Calculated properties

When B1-phase AlN with Mg occupying 16.7% and Ge occupying 16.7% of cation sites (stress-free, one quasi-random Al32Mg8Ge8N48 cell) is calculated with DFT-LDA (remark: not checked against measurements), the a is 4.073 Å.
When cation-deficient wurtzite Zn0.67Mg0.33O with 2.08% of cation sites vacant to compensate La on 4.17% of cation sites (stress-free, one quasi-random Zn29Mg16La2O48 cell) is calculated with r2SCAN meta-GGA (remark: not checked against measurements), the a is 3.292 Å and the c lattice parameter is 5.139 Å.
When polar orthorhombic ZrO2 (space group Pca2_1) with 3.12% of the cations replaced by Sr and 6.25% by Nb (stress-free, one quasi-random Zr29Nb2SrO64 cell) is calculated with DFT (PBEsol) (remark: not checked against measurements), the a is 5.265 Å, the lattice parameter b is 5.056 Å and the c lattice parameter is 5.080 Å.
When (Zn, Zr) co-doped layered hexagonal GaN with 16.7% Zn and 16.7% Zr on the cation sites, layers held flat (clamped to the wurtzite phase's (0001) plane at +2% biaxial strain, one quasi-random Ga32Zn8Zr8N48 cell) is calculated with r2SCAN meta-GGA (remark: not checked against measurements), the a is 3.339 Å and the c lattice parameter is 4.873 Å.
We ran r2SCAN+rVV10 on B1-phase GaN with Be occupying 16.7% and Hf occupying 16.7% of cation sites (stress-free, one quasi-random Ga32Be8Hf8N48 cell) (remark: not checked against measurements) and found that its a is 4.279 Å.
We ran r2SCAN meta-GGA on zinc blende ZnO with Na on 16.7% of the cation sites and Y on 16.7% of the cation sites (stress-free, one quasi-random Zn32Na8Y8O48 cell) (remark: not checked against measurements) and found that its a is 4.721 Å.
When lanthanum- and gadolinium-doped Pca2_1 Hf0.5Zr0.5O2 with the two dopants on 6.25% and 6.25% of the cation sites respectively and 3.12% of the O sites vacant for charge compensation (stress-free, one quasi-random Hf14Zr14La2Gd2O62 cell) is calculated with DFT (PBEsol) (remark: not checked against measurements), the a is 5.268 Å, the lattice parameter b is 5.093 Å and the c lattice parameter is 5.145 Å.
We ran r2SCAN meta-GGA on (Mg, Hf) co-doped layered hexagonal AlN with 8.33% Mg and 8.33% Hf on the cation sites, layers held flat (clamped to the wurtzite phase's (0001) plane at 0% biaxial strain, one quasi-random Al40Mg4Hf4N48 cell) (remark: not checked against measurements) and found that its a is 3.175 Å and its c lattice parameter is 4.488 Å.
When CrSi2 in P6222 (C40 structure) is calculated with DFT (PBEsol), the lattice constant a is 4.369 Å and the unit-cell parameter c is 6.318 Å. When it is measured, a = 4.428, c = 6.369 Å (hexagonal CrSi2 type, 300 K).
When sphalerite-type GaN with Ca and Sn occupying 16.7% and 16.7% of the cation sublattice, respectively (stress-free, one quasi-random Ga32Ca8Sn8N48 cell) is calculated with r2SCAN meta-GGA (remark: not checked against measurements), the a is 4.696 Å.
When layered hexagonal (held flat) AlN with Ca on 8.33% of the cation sites and Ti on 8.33% of the cation sites (clamped to the wurtzite phase's (0001) plane at +1% biaxial strain, one quasi-random Al40Ca4Ti4N48 cell) is calculated with r2SCAN meta-GGA (remark: not checked against measurements), the a is 3.216 Å and the c lattice parameter is 4.435 Å.
We ran DFT (PBEsol) on h-BN-like ZnO with 12.5% Y and 6.25% compensating vacancies on the cation sublattice, constrained to be planar (stress-free, one quasi-random Zn39Y6O48 cell) (remark: not checked against measurements) and found that its a is 3.450 Å and its c lattice parameter is 4.497 Å.
When polar orthorhombic HfO2 (space group Pca2_1) with 6.25% of the cations replaced by Ba and 6.25% by W (stress-free, one quasi-random Hf28Ba2W2O64 cell) is calculated with DFT (PBEsol) (remark: not checked against measurements), the a is 5.262 Å, the lattice parameter b is 5.077 Å and the c lattice parameter is 5.099 Å.
We ran DFT (PBEsol) on wurtzite GaN with 8.33% Ca and 4.17% Nb on the cation sublattice (stress-free, one quasi-random Ga42Ca4Nb2N48 cell) (remark: not checked against measurements) and found that its a is 3.244 Å and its c lattice parameter is 5.230 Å.
We ran r2SCAN meta-GGA on (Sr, Ti) co-doped layered hexagonal AlN with 12.5% Sr and 12.5% Ti on the cation sites, layers held flat (stress-free, one quasi-random Al36Sr6Ti6N48 cell) (remark: not checked against measurements) and found that its a is 3.486 Å and its c lattice parameter is 4.236 Å.
We ran r2SCAN meta-GGA on sphalerite-type AlN with Sr and Zr occupying 8.33% and 8.33% of the cation sublattice, respectively (stress-free, one quasi-random Al40Sr4Zr4N48 cell) (remark: not checked against measurements) and found that its a is 4.511 Å.